{"compound": "Ni₅Al₆", "space_group": "Immm, #71", "system": "+1% biaxial strain in the (001) plane", "method": "MVS", "computed VBM–CBM gap [eV]": 0.00}
{"compound": "SnPt2Se6", "space_group": "C2/m", "method": "HSEsol", "computed VBM–CBM gap [eV]": 0.90}
{"compound": "POF", "space_group": "P2₁, #4", "method": "revM06", "computed VBM–CBM gap [eV]": 7.15}
{"compound": "CsMg₂Cd₂As₃", "space_group": "Pmmm, #47", "system": "on the lattice of CsMg2Zn2As3", "method": "TASK", "computed VBM–CBM gap [eV]": 1.45}
{"compound": "Lu2SSe2", "space_group": "Immm", "method": "PBEsol", "computed VBM–CBM gap [eV]": 0.68}
{"compound": "Mg2SiO4", "space_group": "Fd-3m", "method": "PBE0", "computed VBM–CBM gap [eV]": 7.66, "lab value": "Mg2SiO4 (forsterite, Pnma): band gap = 7.8 eV"}
{"compound": "Ir3PtPd3Al", "space_group": "C2/c", "method": "HSE06", "computed VBM–CBM gap [eV]": 0.00}
{"compound": "Co2Ag2Ru", "space_group": "I4mm", "method": "HSE03", "computed VBM–CBM gap [eV]": 0.00}
{"compound": "NbRh", "space_group": "Cmmm, #65", "method": "SOGGA", "computed VBM–CBM gap [eV]": 0.00, "lab value": "NbRh (phase not stated): band gap = 0 eV (a metal, no gap)"}
{"compound": "Be₂Zn₃S₃Te₂", "space_group": "R3m, #160", "method": "HSE06", "computed VBM–CBM gap [eV]": 1.50}
{"compound": "Pt₂CoAl₃", "space_group": "P4/mmm, #123", "method": "r²SCAN", "computed VBM–CBM gap [eV]": 0.00}
{"compound": "Pb₃SiO", "space_group": "Pm3̄m, #221", "method": "HSE06", "computed VBM–CBM gap [eV]": 0.00}